Simulation summary

BaSb₂F₈ (space group C2/m, #12) was studied in r2SCAN+rVV10, where its E_f equals -2.98 eV per atom.
TaCo₂Rh (space group P4/mmm, #123) was studied in r2SCAN, where its E_f equals -0.26 eV per atom.
Within r2SCAN, Sr₂HfNbO₆ (space group P4/mmm, #123) is found to have an E_f of -3.33 eV per atom.
Within r2SCAN, YZrGa₆ (space group P4/mmm, #123) is found to have an E_f of -0.51 eV per atom.